Simulation summary

With optB86b-vdW, we obtain for Nb2Ni (Fmmm) (ordered Fmm2 structure) (remark: doubtful: it includes the strain energy of another functional's geometry) a total-energy difference E − E(ordered Fmmm) of -0.011 meV per atom.